Computed values

Within PBEsol, YTi3 (P6_3/mmc, no. 194) is found to have a density of states within about 0.2 eV of the Fermi energy of 1.262 states/eV per atom.